Formula, Space group, Case, Method, Remark, Density of states within about 0.4 eV of the Fermi level [states/eV per atom]
rhombohedral C1 Hf1 O1 Ti1, "R3m, no. 160", "Zr_Ti defect, 1 out of 7", PBEsol, -, 0.351
monoclinic Se3 Te1 Ti1 Zr1, "Pm, no. 6", "V_Se⁰ defect (site 2 of 3), cell size N_atoms = 24", PBE+D3(BJ), -, 0.407
trigonal C4 Si3 Ta1, "P3m1, no. 156", -, LDA, doubtful, 0.232
trigonal Hf2 Se3 Te1, "P-3m1, no. 164", -, PBE, -, 0.157
Au3In, Pmmn, -, r2SCAN, -, 0.271
trigonal Hf1 N3 Zr2, "P-3m1, no. 164", -, PBEsol, -, 0.307
orthorhombic Hf2 Nb1 Si8 Ti5, "Pmm2, no. 25", -, r2SCAN, -, 0.518
CoNi3Si8, Cmmm, "neutral Ni vacancy (site 1 of 2), 24-atom cell", PBEsol, -, 0.291